| Crystal | Symmetry | Method | Remark | Result | lab value |
|---|---|---|---|---|---|
| Na7LiO4 | P-43m | DFT-LDA | doubtful: the cell and its end members may not have kept one structure | formation energy referenced to the Fm-3m phases of Li2O and Na2O 43.10 meV/atom | - |
| beryllium selenide | P-3m1 | LDA (VWN) | - | computed band gap 2.80 eV | BeSe (F-43m): band gap 4.2 eV |
| Hf2RuCu | P4/mmm | DFT-LDA | - | E_f -0.43 eV per atom | - |
| MgAg2Cu | I4/mmm | EAM (force field) | - | GH 18.75 GPa; Young's modulus (Voigt–Reuss–Hill average) 52.93 GPa; C11 108.5 GPa; C12 104.2 GPa; C13 88.13 GPa; C33 117.0 GPa | - |